Calculated properties

Pb2Sn2TeSSe2 (#6)
functional: LAK
remark: doubtful: it includes the strain energy of another functional's geometry
energy of mixing from PbSnSSe and PbSnTeSe in the P21/m structure: -4.933 meV/atom